Calculated properties

crystal, space group, case, theory, remark, maximum zone-center phonon frequency (no LO-TO splitting) [cm⁻¹]
Ni3Cu3Sn2, "Pmmm, orthorhombic", -, r2SCAN meta-GGA, without LO-TO splitting, 234
SrCd4Ge3, "P4/mmm, tetragonal", -, DFT (PBEsol), without LO-TO splitting, 230
CuInGa4Se8, P-42m, -, PET-OMAD-S (machine-learned potential), without LO-TO splitting, 275
LiTiRhGe, "F-43m, cubic", -, PET-OMAD-S (machine-learned potential), without LO-TO splitting, 428
BaCa3Mg4Bi4H4, "I4mm, tetragonal", -, PET-OMAD-S (machine-learned potential), without LO-TO splitting, 900
CoSnH6, "R-3, rhombohedral", -, DFT (PBEsol), without LO-TO splitting, 1846
Nb2MoNi, "P4/mmm, tetragonal", -, MACE-MPA-0 (machine-learned potential), without LO-TO splitting, 199
CaCo2Sn2, "I4/mmm, tetragonal", -, PET-OMat-S (machine-learned potential), without LO-TO splitting, 242
LuZr4In, "Cmmm, orthorhombic", -, HSE06 hybrid DFT, without LO-TO splitting, 206
Ca2YFe3O8, "P4/mmm, tetragonal", -, PET-OMat-S (machine-learned potential), without LO-TO splitting, 689
C5H3ClN2O2, "P1, triclinic", at 4 GPa, r2SCAN+D3(BJ), without LO-TO splitting, 3256
Pd5Pt4, "C2/m, monoclinic", -, EAM (force field), without LO-TO splitting, 204
Nb3MoRu2, "P4/mmm, tetragonal", -, MACE-MPA-0 (machine-learned potential), without LO-TO splitting, 223
C4H6O2Se2, "P-1, triclinic", -, rVV10, without LO-TO splitting, 3071
InGaAlSb3, "Cm, monoclinic", -1.5% uniaxial strain along [001], HSE06 hybrid DFT, without LO-TO splitting, 314
BaRa2Ga3Si3H3, "R3, rhombohedral", -, DFT (PBEsol), without LO-TO splitting, 1164
C8H8Br4, "P21/c, monoclinic", at 1 GPa, rVV10, without LO-TO splitting, 3037
Hg5ZnSe5Te, "Pmm2, orthorhombic", -, Stillinger-Weber (force field), without LO-TO splitting, 297
Cu2HfP2, "P-3m1, trigonal", -1% biaxial strain in the (0001) plane, r2SCAN meta-GGA, without LO-TO splitting, 363
Li2PbSi, "F-43m, cubic", -, DFT (PBEsol), without LO-TO splitting, 269
Ti2NiSi2, "P4/mbm, tetragonal", -, HSE06 hybrid DFT, without LO-TO splitting, 488
Ta4Ni, I4/m, -, SevenNet-0 (machine-learned potential), doubtful: it relaxed to a cell whose proportions differ from the given one's by over 8%; without LO-TO splitting, 149
RbInP, C2/m, -, DFT (PBEsol), without LO-TO splitting, 265
RuCu2Al3, "P-3m1, trigonal", -, BEEF-vdW, without LO-TO splitting, 316
C6H13ClN2, "Cmc21, orthorhombic", at 1 GPa, rVV10, without LO-TO splitting, 3090
TaCu, "R-3m, rhombohedral", -, PET-MAD-S 1.6 (machine-learned potential), without LO-TO splitting, 210
C16H10ZnN4O2, P-1, -, rVV10, without LO-TO splitting, 3121
Pb3HgS4, Pmm2, -, PET-OMat-S (machine-learned potential), without LO-TO splitting, 241
Ru3CoCu6Al2, "Cm, monoclinic", -, PET-OMat-S (machine-learned potential), without LO-TO splitting, 327
AgAlGeS4, I-4, -, PET-OMAD-S+D3(BJ) (machine-learned potential), without LO-TO splitting, 453
V5W3Pd4, "Imm2, orthorhombic", -, PET-OMat-S (machine-learned potential), without LO-TO splitting, 281
KTlBa2Br6, R3, -, PET-OMAD-S (machine-learned potential), without LO-TO splitting, 129